At the r²SCAN level, Ta3Mn2 [P4/mmm, no. 123] shows a computed electronic band gap Eg with SOC included of 0.00 eV. At the r²SCAN level, Mg2HfZn3 [P4/mmm, no. 123] shows a heat of formation of -0.14 eV/atom.